YScCu₂Te₄ [P2/m, no. 10]
functional: PET-OMat-S (machine-learned potential)
heat of formation: -0.83 eV/atom

VTlF₃ [Pm3̄m, no. 221]
functional: DFT-PBEsol
volume: 14.2 Å³ per atom

HPbSI [C2/m]
functional: r2SCAN+rVV10
mean nearest-neighbour distance of S: 1.347 angstrom

HfNi₂Si₂ [I4/mmm, no. 139]
functional: DFT (r2SCAN)
electronic density of states near the Fermi level (within about 0.2 eV): 0.496 states/eV per atom

Ni₂Ge [P6₃/mmc, no. 194], under biaxial strain of +2% in the (0001) plane
functional: DFT (r2SCAN)
electronic density of states near the Fermi level (within about 0.2 eV): 0.596 states/eV per atom
strain energy per atom: 12.03 meV per atom
mean in-plane stress σ_∥ (positive = tensile): 8.116 GPa

Zr2MgAl [Cmmm]
functional: DFT-PBEsol
remark: without LO-TO splitting
highest-frequency Γ mode without LO–TO splitting: 304 cm-1

Na₂Pb₂S₃ [C2/m, no. 12], +1.5% [001] uniaxial strain, lateral dimensions fixed
functional: DFT (r2SCAN)
calculated lowest direct bandgap: 1.714 eV

LiScNiSi [F-43m], +2.4% biaxial strain in the (001) plane, other dimensions held
functional: hybrid DFT (HSE06)
lowest Γ-point phonon frequency excluding acoustic modes (imaginary reported as negative): 188.6 cm-1

NaInO₂ [P6₃/mmc, no. 194], constrained to the NaYO₂ lattice
functional: DFT (r2SCAN)
remark: without LO-TO splitting
highest-frequency Γ mode without LO–TO splitting: 467 cm-1

LaIr₂B₂N [I4/mmm, no. 139], uniaxial [001] strain of +0.8%
functional: HSE03
remark: without LO-TO splitting
highest-frequency Γ mode without LO–TO splitting: 1073 cm-1

In₅PBi₂Sb₂ [C2/m, no. 12]
functional: DFT (r2SCAN)
lowest Γ-point phonon frequency excluding acoustic modes (imaginary reported as negative): -26.28 cm-1

CaMn₂P₂ [P3̄m1, no. 164], uniaxial [0001] strain of +1.5%
functional: HISS
remark: doubtful
calculated E_g: 0.54 eV

LaEr₂In₃ [P4/mmm, no. 123]
functional: PET-OMat-S (machine-learned potential)
lowest Γ-point phonon frequency excluding acoustic modes (imaginary reported as negative): 57.26 cm-1

Y₆Sb₃Te₂Se [C2/m, no. 12]
functional: MACE-MPA-0 (machine-learned potential)
speed of sound (shear waves, polycrystal): 2.368 km/s
Debye temperature from elastic constants: 255.9 K

LaHfBiO₆ [P312, no. 149]
functional: DFT-PBEsol
calculated lowest direct bandgap: 2.048 eV

CsBaN3O6 [R3]
functional: r2SCAN+D4
volume: 18.6 Å³ per atom